DFT results

ZrSiTe4 (space group Cmc21), (010) surface; r2SCAN+rVV10; γ_surf: 0.19 J/m2
tetragonal Au5Sc4Ca (space group #123), (001) facet; DFT-r2SCAN; γ_surf: 1.07 J/m2
hexagonal Au2Pd3Ba (space group #191), (30-31) facet; DFT-r2SCAN; γ_surf: 1.14 J/m2
trigonal VTa2C3 (space group #164), (01-12) facet; DFT-r2SCAN; γ_surf: 1.54 J/m2
Ca2LaAgF8 (space group I4/mmm), (111) surface; DFT-r2SCAN; γ_surf: 0.56 J/m2
langasite-type SnGa5La3O14, (10-12) facet; DFT-r2SCAN; γ_surf: 1.44 J/m2
tetragonal CdBeGe2P4 (space group #82), (121) facet; r2SCAN+rVV10; γ_surf: 0.99 J/m2
ZnIn2SnP4 (space group I-42m), (102) surface; DFT-r2SCAN; γ_surf: 0.78 J/m2